{"compound": "NbZr₂TiN₄", "space_group": "P6̄m2, No. 187", "system": "on the lattice of HfZr2NbN4", "method": "PBEsol", "mean distance to the nearest neighbour [Å]": 2.222, "mean distance from the Ti site to its 6 nearest neighbours [Å]": 2.195}
{"compound": "Zr₂TiN₃", "space_group": "P3̄m1, No. 164", "system": "on the lattice of HfZr2N3", "method": "PBEsol", "mean distance to the nearest neighbour [Å]": 2.253, "mean distance from the Ti site to its 6 nearest neighbours [Å]": 2.209}
{"compound": "B2 RuV", "system": "+3.6% shear strain between [001] and [110]", "method": "r2SCAN", "mean distance to the nearest neighbour [Å]": 2.542, "shortest distance from Ru to its first shell of neighbours [Å]": 2.542, "longest distance from Ru to its first shell of neighbours [Å]": 2.630}
{"compound": "B₆P", "space_group": "R3̄m, No. 166", "system": "+2.4% biaxial strain in the (0001) plane, other dimensions held", "method": "PBEsol", "mean distance to the nearest neighbour [Å]": 1.791, "shortest distance from B to its first shell of neighbours [Å]": 1.757, "longest distance from B to its first shell of neighbours [Å]": 1.959}
{"compound": "GeC", "space_group": "R3̄m, No. 166", "system": "+3% uniaxial strain along [1-100], other dimensions held", "method": "PBEsol", "mean distance to the nearest neighbour [Å]": 1.788, "shortest distance from Ge to its first shell of neighbours [Å]": 2.017, "longest distance from Ge to its first shell of neighbours [Å]": 2.043}
{"compound": "ordered AlP₀.₅Sb₀.₅", "space_group": "R3m, No. 160", "system": "on the lattice of Al2PAs", "method": "PBEsol", "mean distance to the nearest neighbour [Å]": 2.374, "mean distance from the Sb site to its 4 nearest neighbours [Å]": 2.510}
{"compound": "rock-salt HfN", "space_group": "Fm3̄m, No. 225", "system": "+1.6% uniaxial strain along [110], other dimensions held", "method": "PBEsol", "mean distance to the nearest neighbour [Å]": 2.251, "shortest distance from Hf to its first shell of neighbours [Å]": 2.251, "longest distance from Hf to its first shell of neighbours [Å]": 2.269}
{"compound": "Pt2GeSi", "space_group": "Pmm2", "system": "on the lattice of Ni2GeSi", "method": "PBEsol", "mean distance to the nearest neighbour [Å]": 2.333, "mean distance from the Pt site to its 10 nearest neighbours [Å]": 2.536}
{"compound": "Li", "space_group": "Im3̄m, No. 229", "system": "+1.6% biaxial strain in the (001) plane, other dimensions held", "method": "PBEsol", "mean distance to the nearest neighbour [Å]": 3.006, "shortest distance from Li to its first shell of neighbours [Å]": 3.006, "longest distance from Li to its first shell of neighbours [Å]": 3.006}
{"compound": "WNbC2", "space_group": "Pmm2", "system": "on the lattice of WVC2", "method": "PBEsol", "mean distance to the nearest neighbour [Å]": 2.127, "mean distance from the Nb site to its 6 nearest neighbours [Å]": 2.168}
{"compound": "ScGaN2", "space_group": "R-3m", "system": "on the lattice of ScInN2", "method": "PBEsol", "mean distance to the nearest neighbour [Å]": 2.269, "mean distance from the Ga site to its 6 nearest neighbours [Å]": 2.259}
{"compound": "CuRu", "space_group": "P6̄m2, No. 187", "system": "on the lattice of RuIr", "method": "PBEsol", "mean distance to the nearest neighbour [Å]": 2.666, "mean distance from the Cu site to its 12 nearest neighbours [Å]": 2.687}
{"compound": "LuNiC2", "space_group": "Amm2", "system": "on the lattice of LaNiC2", "method": "PBEsol", "mean distance to the nearest neighbour [Å]": 1.857, "mean distance from the Lu site to its 14 nearest neighbours [Å]": 2.907}
{"compound": "TaC₂", "space_group": "P6/mmm, No. 191", "system": "on the lattice of TaB2", "method": "r2SCAN", "mean distance to the nearest neighbour [Å]": 2.000, "mean distance from the C site to its 3 nearest neighbours [Å]": 1.784}
{"compound": "TiMoN", "space_group": "I41md", "system": "on the lattice of WMoN", "method": "PBEsol", "mean distance to the nearest neighbour [Å]": 2.032, "mean distance from the Ti site to its 3 nearest neighbours [Å]": 2.086}
{"compound": "CaBe2P2", "space_group": "P-3m1", "system": "on the lattice of CaBe2As2", "method": "PBEsol", "mean distance to the nearest neighbour [Å]": 2.401, "mean distance from the P site to its 4 nearest neighbours [Å]": 2.298}